Calculated properties

Crystal & Symmetry & System & Theory & Remark & Result & measured \\
\hline
Ba$_4$AsPO & Cmcm, orthorhombic & electrons & r2SCAN + spin-orbit coupling & The undoped crystal's own electrons and holes change the coefficient by 10 μV/K or more up to 10¹⁸ per cm³ at 900 K, and the second set's often at heavier doping and lower temperature too. Those values hang on the gap, and on giving electrons and holes the same relaxation time. r2SCAN usually makes a gap too narrow. HSE06 gives these bands a gap of 1.19 eV & maximum power factor divided by relaxation time at 900 K with a Seebeck coefficient magnitude of at least 100 μV/K 12 ×10¹⁰ W/(m K² s) & - \\
pyrite-type platinum diantimonide & Pa$\bar{3}$, cubic & holes & HSE06 + spin-orbit coupling & - & Seebeck coefficient S at T = 900 K and doping concentration 1e+18 cm⁻³ 82 uV/K; Seebeck coefficient S at T = 900 K and doping concentration 1e+19 cm⁻³ 98 uV/K; Seebeck coefficient S at T = 900 K and doping concentration 1e+20 cm⁻³ 188 uV/K; Seebeck coefficient S at T = 900 K and doping concentration 1e+21 cm⁻³ 107 uV/K & - \\
Y$_3$Si$_6$N$_{11}$ & P4bm, tetragonal & - & DFT-r2SCAN & - & rms displacement of Y along c at 298 K 0.074 Å; Y RMS displacement ⊥ c at 298 K 0.066 Å; rms displacement of Si along c at 298 K 0.053 Å; Si RMS displacement ⊥ c at 298 K 0.055 Å; rms displacement of N along c at 298 K 0.066 Å; N RMS displacement ⊥ c at 298 K 0.074 Å & - \\
vanadium tetrafluoride & P2$_1$/c, monoclinic & 300 K & r2SCAN+U+rVV10 & - & lattice heat conductivity 2.6 W/m-K; κ$_L$ (isotopically pure) 2.6 W/m-K; κ$_{lat}$ (grain size 100 nm) 2.4 W/m-K; phononic thermal diffusivity 0.96 mm²/s; volumetric heat capacity at constant volume 2.72 MJ/(m³ K); specific-heat-weighted anharmonic phonon linewidth in percent of frequency 5.2 & - \\
La4N2Te2S & C2/m & holes & r2SCAN + spin-orbit coupling & The undoped crystal's own electrons and holes change the coefficient by 10 μV/K or more up to 10¹⁹ per cm³ at 900 K, and the second set's often at heavier doping and lower temperature too. Those values hang on the gap, and on giving electrons and holes the same relaxation time. r2SCAN usually makes a gap too narrow. HSE06 gives these bands a gap of 1.10 eV & highest power factor normalised by the relaxation time at 300 K 5.1 ×10¹⁰ W/(m K² s); highest power factor normalised by the relaxation time at 600 K 16 ×10¹⁰ W/(m K² s); highest power factor normalised by the relaxation time at 900 K 25 ×10¹⁰ W/(m K² s) & - \\
huntite (CaMg$_3$(CO$_3$)$_4$) & - & - & DFT-r2SCAN & - & clamped-ion dielectric permittivity ε(∞) 2.64; phonon contribution to the static permittivity 5.38; refr. index 1.62; linear birefringence 0.167; sub-bandgap reflectance 0.057; clamped-ion polarisability 17.1 Å³ per formula unit & refractive index = 1.615 (huntite, at 589 nm, single value for anisotropic crystal) \\
monoclinic Dy2O3 & C2/m & - & DFT-r2SCAN & - & average Dy vibrational frequency ω$_{av}$ 143 cm-1; average O vibrational frequency ω$_{av}$ 405 cm-1 & - \\
LaCoC$_2$ & Cc, monoclinic & electrons & HSE06 + spin-orbit coupling & - & highest power factor normalised by the relaxation time at 300 K 9.5 ×10¹⁰ W/(m K² s); highest power factor normalised by the relaxation time at 600 K 27 ×10¹⁰ W/(m K² s); highest power factor normalised by the relaxation time at 900 K 48 ×10¹⁰ W/(m K² s) & - \\